DFT results

crystal & system & functional & remark & electric quadrupole coupling constant C_Q of the O-17 nucleus [MHz] \\
\hline
reduced-density amorphous InGaZnO4 (ρ = 5.53 g cm⁻³) & O atom (bonded to 4 Zn; to 5 Zn without the defect; 3.47 Å from the defect) at an O vacancy (charge +2; the missing O was bonded to 1 In, 1 Ga and 1 Zn; nearest metals Ga at 1.8 Å, Zn at 1.8 Å, In at 2.2 Å, Zn at 2.8 Å and Zn at 3.3 Å) & HSE06 on r2SCAN geometries & such values missed their lab check; a learned potential made the glass & 3.51 \\